Calculated properties

[DFT (LDA)] YCl (R-3m), sheet, 1 layer: work function φ = 4.92 eV
[optB88-vdW] TiGaAl (I41md), neutral missing Ti atom (v_Ti) (next to 6 Al, 4 Ga and 2 Ti), supercell of 24 atoms (remark: doubtful: the average over energy may be far from the value at the Fermi level itself, and can even change the other way): mean density of states in a window of roughly ±0.4 eV centred on EF = 0.430 states/eV per atom
[DFT-PBEsol] ScAlN2(11-20) surface (P3m1), d_slab = 6.7 Å: surface energy γ = 1.61 J/m²
[PBE+D3(BJ)] VS2 (P-3m1), isolated sheet, thickness 1 layer: mean density of states in a window of roughly ±0.2 eV centred on EF = 0.777 states/eV per atom
[DFT-PBEsol] Al3In9S14 (Pm): mean interatomic distance between indium and its 4 nearest neighbouring atoms = 2.676 angstrom, mean interatomic distance between aluminum and its 4 nearest neighbouring atoms = 2.431 angstrom
[WC] NiCu(0 0 1) surface (P4/nmm), d_slab = 14.1 Å: electronic DOS g(EF) = 1.324 states/eV per atom, spin polarization near the Fermi level = -66.73 %, largest single-site spin moment (m_max) = 0.405 Bohr magnetons
[DFT-r2SCAN] Ge5Si (Imm2), neutral Si-on-Ge antisite defect (Si_Ge) (next to 2 Ge and 2 Si), -0.75% biaxial (001) strain, 54-atom supercell, Ge-rich conditions (remark: doubtful: it includes the strain energy of another functional's geometry): ΔEf = -0.04 eV
[DFT-r2SCAN] MnP-type PdSi (Pnma), (010) surface, 5.2 Å film: work function φ = 4.62 eV
[DFT-r2SCAN] SrHfO3(0 0 1) surface (Pnma), d_slab = 8.6 Å: surface energy γ = 1.46 J/m²
[DFT-PBE] SrRuO3 (Cmcm), neutral O vacancy (5-fold site), 30-atom cell, from the pure elements: ΔEf = 3.72 eV
[DFT-PBEsol] MgLa6Al (P4/mmm), Sn substituting for Mg, 1 in 4: mean density of states in a window of roughly ±0.4 eV centred on EF = 1.243 states/eV per atom
[MACE-MPA-0 (machine-learned potential)] LuReNiAl (F-43m): V/N = 15.7 Å³ per atom
[DFT-PBEsol] Cd2Al3GaSe8 (C2): V/N = 25.3 Å³ per atom
[PET-OMat-S (machine-learned potential)] CdMg3S2Se2 (Cmm2): isotropic shear modulus μ (Hill approximation) = 16.90 GPa, isotropic Young's modulus in the Voigt–Reuss–Hill (VRH) scheme = 45.45 GPa, highest Γ-point phonon frequency of the simulation cell = 311.5 1/cm, isotropic Poisson ratio (VRH) = 0.345, longitudinal wave speed cL in a polycrystal = 4.655 km/s, polycrystalline transverse sound velocity = 2.265 km/s
[DFT-PBE] B2NP(11-20) surface (R3m), d_slab = 7.3 Å: conduction band minimum below the vacuum level = 4.83 eV
[rev-vdW-DF2] Sn3Ge5CSi3 (P3m1), Al atom occupying a Ge lattice site (Al_Ge) (site 5 of 5), 6.67% Al doping: lattice parameter a = 4.005 angstrom, lattice constant c = 19.89 angstrom, average of the 4 shortest interatomic distances from the doping site = 2.504 angstrom, per-atom volume change ΔV/V0 = 0.433 %